Compound  Space group  Case  Functional  Remark  Result  lab value
Al3B4N7  R3m  -  PBEsol+D3(BJ)  doubtful: it includes the strain energy of another functional's geometry  formation enthalpy -1.32 eV atom⁻¹  -
HfV2Al2In2 intermetallic  Imm2, orthorhombic  -  PBEsol  -  compression modulus 127 GPa  -
Ge3P4  Fd-3m, cubic  -  MACE-MPA-0 (machine-learned potential)  -  cell volume per atom 20.0 A^3/atom  -
Mg4ScAg3 intermetallic  Im-3m, cubic  -  PBEsol  -  cell volume per atom 19.0 A^3/atom  -
AcKSe2 (actinium potassium selenide)  R-3m, rhombohedral  -3% biaxial strain in the (0001) plane, other dimensions held  r²SCAN  -  total (electronic + ionic) dielectric constant 10.2  -
Rb2ZnSiTe4  I-42m  -  HSE06  -  softest optical mode frequency at q = 0 (negative if unstable) 41.87 1/cm  -
W8SiGe3  P422  -  LDA  -  density of states within about 0.4 eV of the Fermi energy 0.662 states/eV per atom  -
VSn2S3Se3  R3, rhombohedral  -  HSE06+D3(BJ)  -  calculated band gap 0.00 eV  -
HfZrTiSe6 (hafnium zirconium titanium selenide)  P312, trigonal  at 1.5 GPa  r²SCAN+D3(BJ)  doubtful: the gap is so narrow that the bands may be crossed or inverted  calculated smallest direct gap 0.749 eV  -
BaHgZn2Ga intermetallic  Imm2, orthorhombic  at 2 GPa  HSE06  -  cell volume per atom 23.2 A^3/atom  -
Rh3Cu6InSn2 intermetallic  C2/m, monoclinic  +3% shear strain between [010] and [100]  HSE06  -  calculated band gap 0.00 eV  -
Zr3Au2In intermetallic  P4/mmm, tetragonal  -  PET-OMat-S (machine-learned potential)  -  compression modulus 112 GPa  -
SrCaBiSbO6  R3, rhombohedral  -  vdW-DF3-opt2  doubtful  hole effective mass (harmonic mean over directions) 1.773 m0  -
V2WTa2 intermetallic  R-3m, rhombohedral  -  LDA  -  density of states within about 0.2 eV of the Fermi energy 1.310 states/eV per atom  -
NbRuNiAl intermetallic  P4mm, tetragonal  -  r²SCAN  -  density of states within about 0.2 eV of the Fermi energy 0.829 states/eV per atom; ⟨v_F⟩ 3.404 10⁵ m/s  -
Sr2ScNbO6  Fm-3m  on the lattice of Ba2ScNbO6  HSE06+BSE  -  binding energy of the first direct exciton 0.541 eV; BSE refractive index at 589 nm 2.286  -
Fe5Ru intermetallic  Cmmm, orthorhombic  -  PET-OMat-S (machine-learned potential)  -  Hill shear modulus 78.34 GPa; polycrystalline Young's modulus (Hill) 200.2 GPa; Poisson's ratio (Voigt–Reuss–Hill average) 0.278; longitudinal sound velocity v_l (polycrystalline) 5.409 km s⁻¹; aggregate shear-wave velocity V_S 2.999 km s⁻¹; θ_D from the mean sound velocity 433.4 K  -
ordered BaSe0.8Te0.2  I4/m, tetragonal  -  PBEsol  -  softest optical mode frequency at q = 0 (negative if unstable) 52.71 1/cm; average ε_∞ 5.672; lattice thermal conductivity (κ_xx + κ_yy + κ_zz)/3 at room temperature 3.949 W/m-K; in-plane (⊥ c) lattice thermal conductivity at room temperature 3.883 W/m-K; κ_L,c(300 K) 4.080 W/m-K; average lattice thermal conductivity of the isotopically pure crystal at room temperature 3.997 W/m-K  -
MgZnS2  P3m1  at 8 GPa  r²SCAN  -  calculated smallest direct gap 3.475 eV  -
A15 Ta3Sn  -  -2.4% biaxial strain in the (001) plane  r²SCAN+SOC  -  density of states within about 0.2 eV of the Fermi energy 0.966 states/eV per atom; elastic strain energy 22.82 meV per atom; average in-plane normal stress (+ tensile, − compressive) -9.191 GPa  -
Cs2KZrOH5  I4mm  +1% uniaxial strain along [100]  r²SCAN  -  cell volume per atom 20.8 A^3/atom  -
Ti2SnS5Se  P3m1  -  r²SCAN+D3(BJ)  -  formation enthalpy -1.19 eV atom⁻¹  -
Si2CGe  Pmn21, orthorhombic  -  BEEF-vdW  -  density of states within about 0.2 eV of the Fermi energy 0.175 states/eV per atom  -
Ta2B (tantalum boride)  R3m, rhombohedral  on the lattice of Zr2B  rev-vdW-DF2  -  calculated band gap 0.00 eV  unstrained Ta2B (C16 (Al2Cu type), I4/mcm): band gap 0 eV (a metal, no gap)
RbKMgO2 (rubidium potassium magnesium oxide)  I4mm, tetragonal  -  MACE-MPA-0 (machine-learned potential)  -  formation enthalpy -1.43 eV atom⁻¹  -
Al2CS  P-4m2  -  PBEsol  -  softest optical mode frequency at q = 0 (negative if unstable) 219.6 1/cm  -
Sr2Sc3InO8 (strontium scandium indium oxide)  Cm, monoclinic  +2.25% biaxial strain in the (100) plane  HSE06  -  cell length a 10.31 Å; cell length b 3.271 Å; unit-cell edge length c 10.87 Å; density ρ 5.010 g/cc; average nearest-neighbor distance 2.171 Å; minimum first-shell distance around O 2.056 Å  -
MgAgAl4 intermetallic  C2/m, monoclinic  +2.4% biaxial strain in the (001) plane, other dimensions held  LDA  -  density of states within about 0.2 eV of the Fermi energy 0.382 states/eV per atom  -
Mg4SSe2Te  P-4m2, tetragonal  -  r²SCAN  -  cell volume per atom 27.0 A^3/atom  -
TiTaCSi  Pmm2, orthorhombic  -  LDA  -  density of states within about 0.2 eV of the Fermi energy 0.567 states/eV per atom  -
Ga4NP2As  I-42m  -  HSE06  -  calculated band gap 1.51 eV  -
PdNi2Sn4 intermetallic  R-3m, rhombohedral  at 4 GPa  HSE06  -  density of states within about 0.2 eV of the Fermi energy 0.259 states/eV per atom  -